Simulation summary

1. orthorhombic Cs₂TiOF₄ (Cmcm): DFT (r2SCAN) mean net atomic charge of Cs from Bader analysis 0.92 e, mean net atomic charge of Ti from Bader analysis 2.32 e, mean net atomic charge of O from Bader analysis -1.06 e, mean net atomic charge of F from Bader analysis -0.78 e
2. Li3Co3MnO8 (C2/m): r2SCAN+U mean net atomic charge of Li from Bader analysis 0.91 e, mean net atomic charge of Co from Bader analysis 1.47 e, mean net atomic charge of Mn from Bader analysis 1.99 e, mean net atomic charge of O from Bader analysis -1.14 e
3. monoclinic LaCu₂Sn₂ (P2₁/m): DFT (r2SCAN) mean net atomic charge of La from Bader analysis 1.51 e, mean net atomic charge of Cu from Bader analysis -0.43 e, mean net atomic charge of Sn from Bader analysis -0.33 e
4. orthorhombic Y₄CSe₃ (Cmmm): DFT (r2SCAN) mean net atomic charge of Y from Bader analysis 1.76 e, mean net atomic charge of C from Bader analysis -2.43 e, mean net atomic charge of Se from Bader analysis -1.53 e
5. tetragonal FeHfTaO₆ (P4₂nm): r2SCAN+U mean net atomic charge of Fe from Bader analysis 1.99 e, mean net atomic charge of Hf from Bader analysis 2.75 e, mean net atomic charge of Ta from Bader analysis 3.06 e, mean net atomic charge of O from Bader analysis -1.30 e
6. hexagonal Y₂TaIr₃ (P6₃/mmc): DFT (r2SCAN) mean net atomic charge of Y from Bader analysis 1.67 e, mean net atomic charge of Ta from Bader analysis 1.10 e, mean net atomic charge of Ir from Bader analysis -1.48 e
7. rhombohedral Mg₂TcGa₃ (R3̄m): DFT (r2SCAN) mean net atomic charge of Mg from Bader analysis 1.57 e, mean net atomic charge of Tc from Bader analysis -1.21 e, mean net atomic charge of Ga from Bader analysis -0.64 e
8. tetragonal TaW₂Mo₃ (P4/mmm): DFT (r2SCAN) mean net atomic charge of Ta from Bader analysis 0.63 e, mean net atomic charge of W from Bader analysis -0.09 e, mean net atomic charge of Mo from Bader analysis -0.15 e
9. monoclinic K₃BiF₈ (C2/c): DFT (r2SCAN) mean net atomic charge of K from Bader analysis 0.91 e, mean net atomic charge of Bi from Bader analysis 3.01 e, mean net atomic charge of F from Bader analysis -0.72 e
10. tetragonal Np₄PuS₁₀ (I4/m): DFT (r2SCAN) mean net atomic charge of Np from Bader analysis 2.08 e, mean net atomic charge of Pu from Bader analysis 1.99 e, mean net atomic charge of S from Bader analysis -1.03 e
11. orthorhombic Sr₄Ag₃Au (Pmm2): DFT (r2SCAN) mean net atomic charge of Sr from Bader analysis 1.30 e, mean net atomic charge of Ag from Bader analysis -1.23 e, mean net atomic charge of Au from Bader analysis -1.52 e
12. Ta2Mn3Ir (R-3m): DFT (r2SCAN) mean net atomic charge of Ta from Bader analysis 0.91 e, mean net atomic charge of Mn from Bader analysis 0.06 e, mean net atomic charge of Ir from Bader analysis -2.00 e